{"compound": "Al3InP2As2", "space_group": "P1", "method": "DFT-HSE06", "remark": "doubtful: it includes the strain energy of another functional's geometry", "mixing energy relative to In2PAs and Al2PAs in the Cm structure [meV/atom]": 9.913}
{"compound": "AlIn3P2As2", "space_group": "P1", "method": "RPBE", "remark": "doubtful: it includes the strain energy of another functional's geometry", "mixing energy relative to In2PAs and Al2PAs in the Cm structure [meV/atom]": 9.442}